- Ca1 Fe2 Se4 [Fd-3m, No. 227]: MACE-MPA-0 (machine-learned potential) (remark: not the ground state) atomic volume 22 Å^3/atom
- SnSi5C6 [R3], -2.25% uniaxial strain along [1-100]: PBEsol0 theoretical bandgap 3.7 eV
- CuPt-ordered In2PAs [R3m], -2% biaxial strain in the (0001) plane: GFN1-xTB (tight binding) atomic volume 27 Å^3/atom
- Nb1 Si4 W3 [Pmm2, No. 25]: PET-OMAD-S (machine-learned potential) bulk modulus B0 195 GPa